Computed values

Within DFT-PBE, Ga5AlN6 (Cm) (biaxial ε_∥ = -3.6%, (001) plane) is found to have a theoretical smallest direct gap of 2.522 eV. VMoSe4 (P-6m2) (on the lattice of NbMoSe4) was studied in PBE+D3(BJ), where its mean distance to the nearest neighbour equals 2.521 Å and its mean distance from the V site to its 6 nearest neighbours equals 2.499 Å. A two-dimensional structure of BiInBr6 (under an in-plane biaxial strain of +1.2%) was studied in DFT (LDA), where its ionization energy equals 7.00 eV. Bi3SbTe6 (Pm) (under uniaxial strain of +2.4% in the [100] direction) was studied in rev-vdW-DF2, where its energy relative to the unstrained cell equals 2.778 meV/atom and its uniaxial stress, positive in tension equals 1.081 GPa. Hf2ZrNbO8 (Amm2) (biaxial ε_∥ = +1%, (010) plane) was studied in DFT-PBEsol, where its longest distance from Nb to its first shell of neighbours equals 2.375 Å and its strain normal to the (010) plane equals -0.804 %. Within PW91, GaAlN2 (Pmn21) (biaxial ε_∥ = -1.5%, (100) plane) is found to have an electron effective mass of 0.27 electron masses. Within DFT-PBEsol, RuWO5 (Amm2) (biaxial ε_∥ = +0.75%, (010) plane) is found to have a volume of 13.0 Å³ per atom. Within PBE+D3(BJ), InGaSe2 (P-3m1) (biaxial ε_∥ = +1.2%, (0001) plane) is found to have a lattice constant a of 3.940 Å, a lattice constant c of 16.29 Å, a density of 5.192 g/cm³, a mean distance to the nearest neighbour of 2.582 Å, a shortest distance from Ga to its first shell of neighbours of 2.532 Å and a longest distance from Ga to its first shell of neighbours of 2.626 Å.